## KMoO2F [P3121, no. 152]
r²SCAN+rVV10, from the Fermi surface results
average plasma frequency: 1.33 eV

## In4Se [I4/m, no. 87]
r²SCAN+rVV10, from the Fermi surface results
average plasma frequency: 6.20 eV

## Ni2Ga2Al [P-3m1, no. 164]
r²SCAN, from the Fermi surface results
average plasma frequency: 5.54 eV

## bismuth antimonide [Fm-3m, no. 225]
r²SCAN+rVV10, from the Fermi surface results
average plasma frequency: 5.33 eV

## DyNiSn4 [Cmmm, no. 65]
r²SCAN, from the Fermi surface results
average plasma frequency: 4.14 eV

## TiTaCS2 [Pnma, no. 62]
r²SCAN, from the Fermi surface results
average plasma frequency: 3.79 eV

## A15 W3Si
r²SCAN, from the Fermi surface results
average plasma frequency: 6.02 eV

## HoCoSi [Pnma, no. 62]
r²SCAN, from the Fermi surface results
average plasma frequency: 2.23 eV

## Sc3TiN4 [Pm-3m, no. 221]
r²SCAN, from the Fermi surface results
average plasma frequency: 4.40 eV

## Li4Ir3F [P63/mmc, no. 194]
r²SCAN+rVV10, from the Fermi surface results
average plasma frequency: 6.55 eV

## Hf4ZrAl3C7 [P63/mmc]
r²SCAN, from the Fermi surface results
average plasma frequency: 3.06 eV

## MgTa3N4 [P63/mmc, no. 194]
r²SCAN, from the Fermi surface results
average plasma frequency: 3.14 eV

## ScTiCu3 [I4mm, no. 107]
r²SCAN, from the Fermi surface results
average plasma frequency: 3.57 eV

## Sr3Ge2P2 [P21/m, no. 11]
r²SCAN+rVV10, from the Fermi surface results
average plasma frequency: 1.95 eV

## NaSn2As2 [R-3m, no. 166]
r²SCAN+rVV10, from the Fermi surface results
average plasma frequency: 2.75 eV

## YRu2Si2 [I4/mmm, no. 139]
r²SCAN+rVV10, from the Fermi surface results
average plasma frequency: 4.76 eV

## Te3Se [C2/m, no. 12]
r²SCAN+rVV10, from the Fermi surface results
average plasma frequency: 9.01 eV

## Ge2OF5 [C2]
r²SCAN+rVV10, from the Fermi surface results
average plasma frequency: 3.58 eV

## NiAs-type IrSb
r²SCAN, from the Fermi surface results
average plasma frequency: 6.65 eV

## VRu2Rh8Ir [P4/mmm]
r²SCAN, from the Fermi surface results
average plasma frequency: 6.02 eV

## MgSc3CrZr3N8 [R-3m, no. 166]
r²SCAN, from the Fermi surface results
average plasma frequency: 4.39 eV

## LaTe2S [Cmcm, no. 63]
r²SCAN+rVV10, from the Fermi surface results
average plasma frequency: 6.48 eV

## Os4Al7Ge [P4mm, no. 99]
r²SCAN, from the Fermi surface results
average plasma frequency: 2.61 eV

## GeF3 [Pm-3m, no. 221]
r²SCAN, from the Fermi surface results
average plasma frequency: 4.11 eV